tetragonal LaPdSiN (space group P4/nmm) by DFT (r2SCAN) → ΔHf -1.3 eV/atom
Y2CoIrAl4 (space group Amm2) by DFT (r2SCAN) → plasma frequency ωp 3.59 eV, r.m.s. Fermi speed 3.65 ×10⁵ m/s, resistivity–mean free path product (ρλ) 15.0 ×10⁻¹⁶ Ω m², smallest intraband plasma frequency 3.00 eV, largest principal value of ωp 4.32 eV, resistivity–mean free path product along the best axis 10.9 ×10⁻¹⁶ Ω m²